First-principles data

| Crystal | Space group | System | Method | Remark | Highest optical phonon frequency at Γ [cm⁻¹] |
|---|---|---|---|---|---|
| SnCdCa | P6$_{3}$mc | in the SrCdSn lattice | MACE-MPA-0 (machine-learned potential) | without LO-TO splitting | 148 |
| cubic PSN | - | - | PBEsol | without LO-TO splitting | 830 |
| GaCuIr$_{2}$ | Fm$\bar{3}$m | - | HSE06 | without LO-TO splitting | 233 |
| Sc3AlN4 | Pm-3m | at 2 GPa | PBEsol | without LO-TO splitting | 566 |
| WPtCu | I4mm | - | MACE-MPA-0 (machine-learned potential) | without LO-TO splitting | 215 |
| Mn2FeAl | F-43m | - | r2SCAN | doubtful: the result may have an error that comes from the set-up or the analysis; without LO-TO splitting | 290 |
| SnRb$_{2}$H$_{6}$ | P$\bar{3}$m1 | - | MACE-MPA-0 (machine-learned potential) | without LO-TO splitting | 1498 |
| ZnSnO3 | Amm2 | - | rigid-ion Morse (force field) | without LO-TO splitting | 813 |
| YMgNO | P4/mmm | - | LDA | without LO-TO splitting | 531 |
| CdNbPt2 | P4/mmm | - | r2SCAN | without LO-TO splitting | 226 |
| In$_{3}$ZnAsSe$_{4}$ | P1 | - | PBEsol | without LO-TO splitting | 230 |
| La4N2Te3 | C2/c | on the lattice of La4N2Se3 | r2SCAN | without LO-TO splitting | 533 |
| ruthenium tetraoxide | I$\bar{4}$2m | - | vdW-DF-C09 | without LO-TO splitting | 956 |
| Sc$_{2}$PBi | P6$_{3}$/mmc | P = 1.5 GPa | PBEsol | without LO-TO splitting | 348 |
| CuAu-ordered Ga$_{0.5}$Al$_{0.5}$As | - | - | r2SCAN | without LO-TO splitting | 375 |
| TlCl$_{2}$Br | Cm | - | rVV10 | without LO-TO splitting | 222 |
| Ti4WRu3 | P4/mmm | - | SevenNet-l3i5 (machine-learned potential) | without LO-TO splitting | 307 |
| IrCuIn4 | P4/mmm | - | HSE06 | without LO-TO splitting | 172 |
| FeTi$_{2}$H$_{2}$ | I4/mmm | - | r2SCAN | without LO-TO splitting | 1313 |
| Zr$_{2}$NbC | Cmcm | - | PBEsol | without LO-TO splitting | 508 |
| ordered Mg$_{0.5}$Zn$_{0.5}$O | P6$_{3}$mc | P = 3 GPa | PBEsol | without LO-TO splitting | 647 |
| Zr3MoIr2 | Cmmm | - | PET-MAD-S 1.6 (machine-learned potential) | without LO-TO splitting | 211 |
| Ba2RuZnO6 | Fm-3m | -2% uniaxial strain along [111] | CHGNet 0.3.0 (machine-learned potential) | not the ground state; without LO-TO splitting | 676 |
| VTi$_{4}$ | I4/m | - | r2SCAN | without LO-TO splitting | 222 |